{"compound": "Mn24Fe5", "space_group": "Fmm2", "method": "r2SCAN", "density [g/cm³]": 6.69, "energy above competing phases [meV/atom]": 120, "cohesive energy [eV/atom]": 3.36, "states at Fermi level [per eV per atom]": 0.82}
{"compound": "BiRh₂Li", "space_group": "Fm3̄m, cubic", "method": "r2SCAN+rVV10", "density [g/cm³]": 11.39, "energy above competing phases [meV/atom]": 9, "cohesive energy [eV/atom]": 4.24, "states at Fermi level [per eV per atom]": 0.50}
{"compound": "GdB", "space_group": "R3̄m, rhombohedral", "method": "r2SCAN", "density [g/cm³]": 7.95, "energy above competing phases [meV/atom]": 51, "cohesive energy [eV/atom]": 5.48, "states at Fermi level [per eV per atom]": 0.34}
{"compound": "rock-salt BaS", "space_group": "Fm3̄m, cubic", "observed": "density = 4200 kg/m³ (298 K), cohesive energy = 4.7 eV per atom (from formation heats)", "method": "r2SCAN", "density [g/cm³]": 4.24, "energy above competing phases [meV/atom]": -330, "cohesive energy [eV/atom]": 4.92}
{"compound": "FeZrSi", "space_group": "Pnma, orthorhombic", "method": "r2SCAN", "density [g/cm³]": 6.29, "energy above competing phases [meV/atom]": -41, "cohesive energy [eV/atom]": 5.71, "states at Fermi level [per eV per atom]": 0.25}
{"compound": "VSc₃O₆", "space_group": "Ia3̄, cubic", "method": "r2SCAN+U+rVV10", "density [g/cm³]": 4.09, "energy above competing phases [meV/atom]": 16}
{"compound": "Cr₂BaAs₂", "space_group": "I4/mmm, tetragonal", "method": "PBEsol", "density [g/cm³]": 6.44, "energy above competing phases [meV/atom]": 39, "states at Fermi level [per eV per atom]": 0.64}
{"compound": "CrZrAs", "space_group": "P6̄2m, hexagonal", "method": "r2SCAN", "density [g/cm³]": 7.19, "energy above competing phases [meV/atom]": 141, "cohesive energy [eV/atom]": 4.76, "states at Fermi level [per eV per atom]": 0.66}
{"compound": "BaBePO₄F", "space_group": "Cc, monoclinic", "observed": "BaBePO4F (babefphite, P1): density = 4.325 g/cm³ (calculated from cell, X-ray cell)", "method": "r2SCAN", "density [g/cm³]": 4.34, "energy above competing phases [meV/atom]": -19, "cohesive energy [eV/atom]": 5.86}
{"compound": "rock-salt ScS", "space_group": "Fm3̄m, cubic", "observed": "density = 3.66 g/cm³ (NaCl type, 298 K)", "method": "r2SCAN", "density [g/cm³]": 3.62, "cohesive energy [eV/atom]": 5.60, "states at Fermi level [per eV per atom]": 0.512}
{"compound": "SrCaGe", "space_group": "F-43m", "method": "r2SCAN", "density [g/cm³]": 3.27, "energy above competing phases [meV/atom]": 60, "cohesive energy [eV/atom]": 3.26}
{"compound": "ScKSiO₄", "space_group": "Pnma, orthorhombic", "method": "r2SCAN", "density [g/cm³]": 3.22, "energy above competing phases [meV/atom]": 77, "cohesive energy [eV/atom]": 6.06}